At the r2SCAN level, SrPdGe2Si [I4mm] shows a real part of the dielectric constant at a wavelength of 633 nm of -2.2 and an imaginary part of the dielectric function at 633 nm of 13.

At the r2SCAN level, rhombohedral ordered Ba$_{0.25}$Sr$_{0.75}$Mg$_2$ [R3m] shows a real part of the dielectric constant at a wavelength of 633 nm of -12 and an imaginary part of the dielectric function at 633 nm of 6.8.

At the r2SCAN level, orthorhombic PtCu$_5$Au$_6$ [Immm] shows a real part of the dielectric constant at a wavelength of 633 nm of -9.9 and an imaginary part of the dielectric function at 633 nm of 12.

According to r2SCAN+rVV10, Ba2Sc2Bi2S [I4/mmm] has a real part of the dielectric constant at a wavelength of 633 nm of 8.0 and an imaginary part of the dielectric function at 633 nm of 9.6.

According to r2SCAN, tetragonal CuAu$_6$Al [I4/mmm] has a real part of the dielectric constant at a wavelength of 633 nm of -14 and an imaginary part of the dielectric function at 633 nm of 5.9.

According to r2SCAN, cubic Ra$_2$EuWO$_6$ [Fm$\bar{3}$m] has a real part of the dielectric constant at a wavelength of 633 nm of 3.3 and an imaginary part of the dielectric function at 633 nm of 0.00.

At the r2SCAN+rVV10 level, rhombohedral Y$_8$SiAs$_3$Te$_4$ [R$\bar{3}$m] shows a real part of the dielectric constant at a wavelength of 633 nm of 6.6 and an imaginary part of the dielectric function at 633 nm of 6.8.

According to r2SCAN, Ni2PtSi [I4/mcm] has a real part of the dielectric constant at a wavelength of 633 nm of -2.3 and an imaginary part of the dielectric function at 633 nm of 31.

According to r2SCAN, Mo2P3 [P-6m2] has a real part of the dielectric constant at a wavelength of 633 nm of 12 and an imaginary part of the dielectric function at 633 nm of 15.

According to r2SCAN+rVV10, La3Pd3Te4 [I-43d] has a real part of the dielectric constant at a wavelength of 633 nm of 21 and an imaginary part of the dielectric function at 633 nm of 13.

At the r2SCAN level, orthorhombic Ag$_5$Al [Pmmn] shows a real part of the dielectric constant at a wavelength of 633 nm of -15 and an imaginary part of the dielectric function at 633 nm of 4.3.

According to r2SCAN, trigonal Li$_2$Mg$_6$Au [P$\bar{3}$m1] has a real part of the dielectric constant at a wavelength of 633 nm of -22 and an imaginary part of the dielectric function at 633 nm of 20.

At the r2SCAN level, Mg4PdPtSi2 [P-6m2] shows a real part of the dielectric constant at a wavelength of 633 nm of 7.0 and an imaginary part of the dielectric function at 633 nm of 20.

According to r2SCAN, rhombohedral Zr$_8$C$_5$ [R$\bar{3}$m] has a real part of the dielectric constant at a wavelength of 633 nm of 2.4 and an imaginary part of the dielectric function at 633 nm of 14.

At the r2SCAN level, tetragonal TaNb$_6$ [I4/mmm] shows a real part of the dielectric constant at a wavelength of 633 nm of -1.9 and an imaginary part of the dielectric function at 633 nm of 16.

According to r2SCAN, orthorhombic Sc$_2$CuSb [Amm2] has a real part of the dielectric constant at a wavelength of 633 nm of 7.0 and an imaginary part of the dielectric function at 633 nm of 12.

According to r2SCAN, Sc3Rh2In3 [P-62m] has a real part of the dielectric constant at a wavelength of 633 nm of -4.0 and an imaginary part of the dielectric function at 633 nm of 14.

At the r2SCAN level, trigonal Sc$_3$Cu$_8$Ag [P3m1] shows a real part of the dielectric constant at a wavelength of 633 nm of -5.2 and an imaginary part of the dielectric function at 633 nm of 15.

At the r2SCAN level, tetragonal Zr$_2$NbIn [P4/mmm] shows a real part of the dielectric constant at a wavelength of 633 nm of -1.2 and an imaginary part of the dielectric function at 633 nm of 23.

According to r2SCAN, tetragonal KRh$_2$As$_2$ [I4/mmm] has a real part of the dielectric constant at a wavelength of 633 nm of 9.8 and an imaginary part of the dielectric function at 633 nm of 8.4.

At the r2SCAN level, Mg6NiPd5 [Cmmm] shows a real part of the dielectric constant at a wavelength of 633 nm of -10 and an imaginary part of the dielectric function at 633 nm of 12.

At the r2SCAN level, monoclinic Au$_7$Sn$_3$ [C2/m] shows a real part of the dielectric constant at a wavelength of 633 nm of -20 and an imaginary part of the dielectric function at 633 nm of 22.

At the r2SCAN level, orthorhombic TiNiZn [Cmcm] shows a real part of the dielectric constant at a wavelength of 633 nm of -0.56 and an imaginary part of the dielectric function at 633 nm of 26.

According to r2SCAN, Sc2MgZn8 [Immm] has a real part of the dielectric constant at a wavelength of 633 nm of -10 and an imaginary part of the dielectric function at 633 nm of 24.

According to r2SCAN, hexagonal SrZnGe [P$\bar{6}$m2] has a real part of the dielectric constant at a wavelength of 633 nm of 7.1 and an imaginary part of the dielectric function at 633 nm of 22.

According to r2SCAN, SrMg3Rh [P21/m] has a real part of the dielectric constant at a wavelength of 633 nm of -9.6 and an imaginary part of the dielectric function at 633 nm of 10.

At the r2SCAN level, tetragonal LaNiRhGaSn [P4/nmm] shows a real part of the dielectric constant at a wavelength of 633 nm of -4.4 and an imaginary part of the dielectric function at 633 nm of 18.

According to r2SCAN, Ca2YPt4Ge3 [P-4m2] has a real part of the dielectric constant at a wavelength of 633 nm of -1.7 and an imaginary part of the dielectric function at 633 nm of 9.6.

According to r2SCAN, tetragonal YIr$_2$GaSi [P4/nmm] has a real part of the dielectric constant at a wavelength of 633 nm of 1.5 and an imaginary part of the dielectric function at 633 nm of 18.

According to r2SCAN, hexagonal Hf$_3$Sn [P6$_3$/mmc] has a real part of the dielectric constant at a wavelength of 633 nm of -1.8 and an imaginary part of the dielectric function at 633 nm of 19.

At the r2SCAN level, orthorhombic YAg$_6$Zn$_6$ [Immm] shows a real part of the dielectric constant at a wavelength of 633 nm of -17 and an imaginary part of the dielectric function at 633 nm of 14.

According to r2SCAN, monoclinic La$_2$Ni$_2$Al [C2/c] has a real part of the dielectric constant at a wavelength of 633 nm of -2.1 and an imaginary part of the dielectric function at 633 nm of 22.